Calculated properties

Compound, Space group, Theory, Difference between the direct and fundamental band gaps (HSE06+SOC) [eV], Spin–orbit lowering of the HSE06 gap E_g [eV]
orthorhombic rubidium platinum arsenide Rb2PtAs2, Cmcm, HSE06 with spin-orbit coupling, 0.02, 0.02
monoclinic germanium(IV) selenide, P2_1/c, HSE06 with spin-orbit coupling, 0.46, 0.08
SiSe, Cmc21, HSE06 with spin-orbit coupling, 0.00, 0.01
monoclinic Hg3Se2S, C2, HSE06 with spin-orbit coupling, 0.04, 0.04
TlI-type stannous sulfide, -, HSE06 with spin-orbit coupling, 0.52, 0.02
monoclinic AgCuSb2S4, P2_1/m, HSE06 with spin-orbit coupling, 0.02, 0.03
tetragonal aurous iodide, P4/nmm, HSE06 with spin-orbit coupling, 0.00, 0.30
tetragonal silicon ditelluride, I-42d, HSE06 with spin-orbit coupling, 0.59, 0.20